Simulation summary

According to RPBE on r²SCAN geometries, substitutional W on the Ti site in amorphous Ti35Al15N50 (site-averaged) (remark: not checked against measurements; a learned potential made the glass; some hops differ from the host atom's; sites were chosen for an easy hop of the host's atom) has a solute–vacancy binding energy for an adjacent Ti vacancy (positive = attraction) of 0.05 eV and a vacancy-hop activation energy relative to Ti self-diffusion (migration barrier difference minus binding energy) of 0.11 eV.
At the r²SCAN level, substitutional Zr on the Ti site in amorphous Ti38B25N37 (site-averaged) (remark: not checked against measurements; a learned potential made the glass; sites were chosen for an easy hop of the host's atom) shows a solute–vacancy binding energy for an adjacent Ti vacancy (positive = attraction) of 0.36 eV, an energy barrier for hopping into an adjacent Ti vacancy of 0.90 eV and a vacancy-hop activation energy relative to Ti self-diffusion (migration barrier difference minus binding energy) of -0.66 eV.
According to PBEsol on r²SCAN geometries, In on Ti's site in amorphous Ti42Si8N50 (mean over sites) (remark: not checked against measurements; a learned potential made the glass; some hops differ from the host atom's; sites were chosen for an easy hop of the host's atom) has a solute–vacancy binding energy for an adjacent Ti vacancy (positive = attraction) of 0.37 eV.